Simulation summary

| compound | space group | system | theory | remark | result |
|---|---|---|---|---|---|
| bare Cu(110) | - | band of the antisymmetric Si-C stretch of CH3 bonded to Si (mixed with the rock of CH3 bonded to Si; one mode per cell) at the reacting site after the step SiMe3(NMe2) → SiMe3* + NMe2*, 1.1 nm² cell | r2SCAN+rVV10 | the product may have lower forms | mean length of the bonds involved in the stretch 1.891 Å; longitudinal Cartesian force constant between the bonded atoms 12.6 eV/Å²; proportion of the band due to the named motion 50 % |
| beta-gallium oxide | - | O$_\text{i}$–Si$_\text{Ga}$, charge +1, at a 4-fold site of Ga and a 3-fold site of O, Cs symmetry, local vibrational mode: the 4th highest of 5, shared by the defect's Si and O | DFT (r2SCAN) | its lab check passed, but had no case like this | wave number within the harmonic approximation 906 1/cm; harmonic vibrational frequency with silicon-30 substituted for the defect's silicon-28 atom 896 1/cm; harmonic frequency ω with the defect oxygen atom labeled as ¹⁸O instead of ¹⁶O 895 1/cm; ¹⁸O-labelled mode wavenumber in the harmonic approximation (label replacing one ¹⁶O at 1.64 Å from the Si of the defect) 889 1/cm |
| a-Ga-Zn-O (cation ratio Ga:Zn = 1:2) | - | O atom (of a hydroxyl; neighbours Zn at 2.05 Å (which has 4 O), Ga at 2.19 Å (5 O), Zn at 2.19 Å (5 O); H at 0.968 Å; 0.97 Å from the defect) at interstitial H (charge -1; as a hydroxyl; nearest metals Zn at 2.5 Å, Zn at 2.6 Å, Ga at 2.7 Å, Zn at 2.7 Å and Ga at 2.7 Å) | r2SCAN ΔSCF | a learned potential made the glass; metals trap two of the electrons, and in HSE06 such forms are almost never as stable as charge +1; includes a lasting rearrangement of the glass; without the cell's charged background, about 0.2 eV higher per unit of positive charge | ΔE$_B$(O 1s) with respect to the pristine-film O average 1.34 eV |
| In$_2$O$_3$ (Ia-3) at a substitutional Br doping level of 1.9×10²¹/cm³ (4.17% of O positions) | - | periodically repeated neutral dopants, lattice constants fixed at the undoped r2SCAN values, no SOC | DFT (r2SCAN) | not checked against measurements | doping shift ΔE$_v$ of the lowest-energy component of the split VB edge -0.078 eV; weight of the lowest split VBM level in the spectral function 9 %; shift of the second-lowest VBM sublevel (doped − undoped) -0.030 eV; spectral weight w of the second-lowest-lying state split from the VB edge 62 %; doping-induced shift of the third-lowest split valence band edge level 0.070 eV; spectral weight of the third-lowest level of the split top of the valence band 9 % |
| single Pd atom adsorbed at an A-type, square-microfaceted step of Pt(111) | - | - | RPBE | the same calculation in r2SCAN+rVV10 missed its lab check on metal adatoms | E$_{ads}$ at the step foot (vs. free atom, negative = bound) -3.177 eV |
| Al(N(CH3)2)2(acac) adsorbed on Al-terminated NiAl(100) | - | acac: acetylacetonate | rev-vdW-DF2 | - | longest C-O bond length in the adsorbate 1.49 Å; longest Al-N bond length in the adsorbate 2.09 Å; longest C-N bond length in the adsorbate 1.48 Å |
| amorphous oxide with a metal composition of In:Ga:Zn = 2:3:1 | - | Ga atom (bonded to 4 O; 3.40 Å from the defect) at an O vacancy (charge +2; the missing O was bonded to 2 In and 1 Ga; nearest metals In at 2.1 Å, In at 2.4 Å, Ga at 2.8 Å, Ga at 3.1 Å and Zn at 3.3 Å) | HSE06 on r2SCAN geometries | such values missed their lab check; a learned potential made the glass; includes a lasting rearrangement of the glass | ⁷¹Ga QCC (C_Q) 16.4 MHz |
| SiH$_3$Cl adsorbed on an IrSi(011) slab (axes b < a < c), Si-terminated and precovered with 19.1 Ir per nm² | - | periodic surface cell of 1.57 square nanometres | rev-vdW-DF2 | it may split as it lands | total net Bader charge summed over the adsorbate atoms 0.10 e; work-function difference between the surface with and without the adsorbate -0.57 eV; top harmonic vibrational frequency of the adsorbed species 2200 1/cm |
| monoclinic zirconia | P2$_1$/c | Te$_\text{O}$, charge +1, spin 1/2, on the O site with 3 Zr at a mean 2.09 Å, about C1 symmetry, nucleus: Zr with 6 O at 2.04 to 2.31 Å and 1 Te at 2.71 Å, 2.71 Å from the atom with the most spin | PBEsol on HSE06 geometries | this charge is never the stable one; the isotropic part lacks core polarization | ⁹¹Zr anisotropic hyperfine coupling constant b (A∥ = a + 2b) -13.0 MHz |
| clean (110) surface of tantalum | - | surface Ta atom (bonded to 10 Ta, and to Cl of the adsorbate; level with the adsorbate-free surface's top heavy atom; one of 2 alike) beside the adsorbed product of the step AlCl3 → AlCl2* + Cl*, adsorbed at a surface density of 0.81 × 10¹⁴ per cm² | PBEsol ΔSCF on r2SCAN+rVV10 geometries | its lab check passed, but had no case like this; the product may have lower forms | binding energy of the Ta 4f7/2 photoemission line (zero at the Fermi level, calibrated using one measured line) 22.06 eV; Ta 4f7/2 chemical shift referenced to the substrate's own Ta 4f7/2 line 0.49 eV |
| H$_2$ adsorbed on the mixed aluminum/rhodium-terminated (110) face of RhAl already covered with 13.8 hydrogen atoms per square nanometer | - | periodic surface cell of 1.01 square nanometres | RPBE//rev-vdW-DF2 | the same calculation in rev-vdW-DF2 missed its lab check on clean surfaces | adsorption energy (negative values indicate binding) 0.01 eV |
| orthorhombic (Pca2_1) Hf$_{0.5}$Zr$_{0.5}$O$_2$(001) ferroelectric capacitor with W(110) electrodes at zero bias | - | 8-cation-plane film, ordered cation arrangement, bcc W electrodes strained in-plane to match the film, sharp interfaces, single domain, P referenced to the cubic fluorite phase and pointing up, H interstitial between cation planes 3 and 4 counted from the bottom, 1 per 79 Å², charge-neutral supercell | PBEsol on r2SCAN+rVV10 geometries | not checked against measurements | formation energy of the added H, relative to H$_2$ at 0 K, uncorrected 0.91 eV |